Calculated properties

Within r²SCAN (VASP), sulfur occupying the carbon site at a triple Shockley fault with (5,3) stacking on the (0001) plane of hexagonal SiC in P63mc, no. 186 (4H polytype, Zhdanov numbers counted towards the Si face, charge 0) (remark: the charge may not stay on the guest) is found to have a relaxation volume at a bulk-like site far from the fault plane of 11.2 Å3.
Within r²SCAN with a full core hole, an O atom (neighbours Ga at 1.87 Å (which has 4 O), Ga at 1.91 Å (3 O), In at 2.12 Å (5 O); 3.0 Å from the defect) at an O vacancy (charge 0; the missing O was bonded to 1 In, 1 Ga and 1 Zn; nearest metals Ga at 1.5 Å, Zn at 1.7 Å, In at 2.1 Å, Ga at 2.8 Å and Ga at 3.3 Å) in amorphous InGaZnO4 of low density (5.53 g/cm³) (1 eV broadening, energy scale calibrated to ZnO's measured peak) (remark: not checked against measurements; a learned potential made the glass) is found to have an O K-edge σ_abs at peak 1 of 3 of 1.22 Mb, an oxygen K-edge photoabsorption cross section at peak 2 of 3 of 0.38 Mb and an O K-edge XANES intensity at the top of peak 3 of 3 (as a cross section) of 0.41 Mb.
Within a collision-limit estimate on CCSD(T)//PBE0-D3(BJ), the gas-phase reaction AlMe2Cl(NHMe2) → AlMe2Cl + HNMe2 (remark: not checked against measurements) is found to have an upper limit of log10 k∞ (k∞ in s⁻¹) at 200 °C of 3.7, an upper limit of log10 k∞ (k∞ in s⁻¹) at 300 °C of 6.3 and an upper limit of log10 k∞ (k∞ in s⁻¹) at 400 °C of 8.1.
SiH3(NiPr2) adsorbed on bare InP(110) (coverage 0.68 per nm², intact) was studied in r²SCAN+rVV10, where its adsorbate charge state from Bader charge analysis (net charge, electron gain negative) equals 0.02 e and its vacuum level shift upon adsorption equals -0.79 eV.
An O atom (bonded to 4 Zr at 2.20 to 2.23 Å; 4.4 Å into the monoclinic ZrO2(010) from the electrode's outer plane) in a stack of metal-insulator-metal stack of monoclinic (010) ZrO2 with (001) TiN electrodes and an additional oxygen dose of 5.5 × 10¹⁴ atoms/cm² was studied in r²SCAN ΔSCF (remark: atoms' shifts narrowly missed their lab check; one small model of the interface; the shift's zero is unsure by a few tenths of an eV), where its O 1s binding energy shift relative to the average in monoclinic ZrO2(010) at 3 to 5.5 Å from the metal equals 0.06 eV.
Sb replacing In in bixbyite In2O3 (on the 8a site with 6 O neighbours at a mean 2.18 Å) was studied in r²SCAN with HSE06 band edges + a hydrogenic model with r²SCAN's band mass (remark: the host's gap may be too narrow), where its ε(2+/1+) − Ev equals 2.50 eV, its Ec − ε(2+/1+) equals 0.10 eV, its ε(1+/0) − Ev equals 2.58 eV and its Ec − ε(1+/0) equals 0.03 eV.
Within DFT (r2SCAN), an N atom (bonded to 1 N at 1.32 Å and 3 Ti at 1.93 to 2.00 Å; 2.5 Å from the defect's centre; 0.3 Å into the electrode from the electrode's outer plane) at interstitial O (2.3 Å into the electrode from the electrode's outer plane) in a stack of metal-insulator-metal stack of monoclinic (010) HfO2 with (001) TiN electrodes and an additional oxygen dose of 3.7 × 10¹⁴ atoms/cm² (remark: one small model of the interface; includes a wider rearrangement of the stack; atoms move off their sites) is found to have a ground-state net Bader charge on the nitrogen atom of -0.87 e.
Within HSE06 ΔSCF on r²SCAN+rVV10 geometries, a C atom (in C4H12N2Sn; bonded to 3 H and N; C-N 1.44 Å) of the adsorbed product of the step O-Sn(NMe2)3* + H → O-Sn(NMe2)2* + HNMe2 (earlier: Sn(NMe2)4 binds at O-H and loses NMe2 as HNMe2) on α-cristobalite SiO2(101) surface with 4.9 single silanol groups per nm² (coverage 0.61 per nm²) (remark: not checked against measurements; the product may have lower forms) is found to have a C 1s core-level shift relative to C bonded to 3 H and N in gas-phase Sn(NMe2)4 of 0.58 eV.
the decomposition of adsorbed Ta(NH3)I3 to adsorbed Ta(NH2)I3 and adsorbed H on the nitrogen-terminated (10-11) face of ε-TaN was studied in r²SCAN+rVV10//rev-vdW-DF2 (remark: this method puts whole depositions too far uphill), where its reaction energy with each species adsorbed separately equals -1.25 eV.
Within hybrid DFT (HSE06), the Zn-Li pair (Zn_Si–Li_i) in diamond cubic Si in Fd-3m, no. 227 (in its lowest form at each charge) is found to have an ε(0/1−) − Ev of 0.25 eV, a pressure coefficient of ε(0/-1) − EV of -5 meV/GPa and a d(EC − ET)/dp, 0/-1 level of -12 meV/GPa.
In replacing Ga in wurtzite GaN in P63mc, no. 186 (charge 0) was studied in DFT (r2SCAN) (remark: such values missed their lab check, which had only other elements), where its initial-state Ga 2p core-level shift (CLS) in binding energy vs. pristine bulk, mean over 10 atoms 3.2 Å from the defect centre equals -0.02 eV and its defect-induced change in the 2p binding energy of one gallium atom 5.2 Å from the center of the defect (initial-state model, relative to the perfect crystal) equals 0.05 eV.
Within B3LYP-D4/C-PCM, the second transition state in the aqueous cleavage of the Si-O bond of Si(CH3)3-OSiH3 (a cluster model of a low-k organosilicate) by F⁻ with NH4⁺ (3 further explicit waters, etchant at 1 mol/L, its parts already together, associative path; at this point: Si-O breaks) is found to have a Si-O bond distance (bond to the leaving group) of 2.354 Å and an abs(ν_imag) of 106 cm-1.
Within DFT (r2SCAN), lanthanum- and scandium-doped Pca2_1 Hf0.5Zr0.5O2 with the two dopants on 3.12% and 3.12% of the cation sites respectively and 1.56% of the O sites vacant for charge compensation (stress-free, one quasi-random Hf15Zr15LaScO63 cell, uniform polarization reversal through the tetragonal structure) (remark: the same calculation in r2SCAN+rVV10 missed its lab check; the tetragonal structure is distorted; real films switch at far lower fields) is found to have a theoretical intrinsic coercivity from the steepest slope of the polarization-reversal path, forward of 15.5 MV/cm and an intrinsic Ec from the steepest slope of the path (backward) of 10.6 MV/cm.
Within transition-state theory on r²SCAN+rVV10, one H2O molecule in organosilicate glass (SiCOH) with one methyl group to three Si (modelled as Si30C10O55H30) (at one cell's bottleneck, centred 0.85 Å from the nearest atom of the undisturbed glass, closest contact H to O 1.95 Å) (remark: not checked against measurements; the glass is a bond-switching model; a lower path may be missing; uncertain by an order of magnitude or more; a real film may be far more permeable) is found to have a log10 P at 200 °C for that cell (dilute-gas permeability P in mol/(m·s·Pa)) of -15.0 and a log10 P at 400 °C for that cell (dilute-gas permeability P in mol/(m·s·Pa)) of -14.7.
Within ωB97M-V//ωB97X-D3(BJ), the gas-phase dissociative electron attachment e⁻ + O2 → O⁻ + O (parent molecule: oxygen) (remark: not checked against measurements) is found to have a thermochemical reaction threshold ΔE(0 K) of 3.74 eV.
the reaction Ru(EtCp)* + O* → Ru(cyclo[C(CH2CH2)CHCHCHCH])* + OH* on Ru(10-11) was studied in RPBE//rev-vdW-DF2 (remark: this method puts whole depositions too far uphill), where its reaction energy with each species adsorbed separately equals 0.71 eV.